Compound	Case	Method	Remark	Free-surface segregation energy, ΔE<sub>seg</sub>^FS, relative to substitutional solute in bulk Cu, for the lowest-energy site on either fracture surface (negative = segregation favored) [eV]
fcc Cu symmetric tilt Σ5 (310)/[001] GB with Te solute	one solute atom per 0.81 nm²	r2SCAN	not checked against measurements	-3.45